Computed values

- ZrNbSi₂ (#11): GGA-PBEsol DOS near EF (about ±0.2 eV) 0.470 states/eV per atom, G_VRH 101.8 GPa, modulus of elasticity (Hill average) 255.3 GPa, Poisson's ratio (Hill) 0.254, speed of sound (longitudinal, polycrystalline) 7.069 km s⁻¹, transverse sound velocity vt of the polycrystalline aggregate 4.061 km s⁻¹
- Rb₂LuSbTe₄ (#10): r²SCAN (remark: doubtful) conduction-band effective mass 0.22 m0
- titanium(III) phosphide (#160): GGA-PBEsol mean atomic volume 15.0 Å³/atom
- ordered LiCdP₀.₅Sb₀.₅ (#160): HSE mean atomic volume 21.8 Å³/atom
- ordered Mg₀.₁₂₅Zn₀.₈₇₅S₀.₁₂₅Se₀.₈₇₅ (#156): r2SCAN+rVV10 ΔHf -0.91 eV atom⁻¹
- HfRuIrGa (F-43m): r²SCAN calculated band gap 0.00 eV
- HfIn₃N₄ (#221), +1.6% isotropic strain within the (110) plane: r²SCAN (remark: doubtful) softest optical mode frequency at q = 0 (negative if unstable) 50.49 cm⁻¹
- AuAg₄ (#87): HSE calculated band gap 0.00 eV